Computed values

According to r²SCAN+rVV10, a surface O atom (bonded to 2 Hf, and to Al of the adsorbate; 0.1 Å above the adsorbate-free surface's top heavy atom) beside reacted AlCl3 (split into AlCl2 (on Hf and O) and Cl (on Hf)) on bare monoclinic HfO2(001) (coverage 0.95 per nm²) (remark: the surface is metastable, as it has a lower form; other products may be lower) has a shortest O–Hf bond of 2.09 Å, a length of the longest oxygen–hafnium bond of 2.10 Å and an interatomic distance of the O-Al bond (substrate to adsorbate) of 1.79 Å.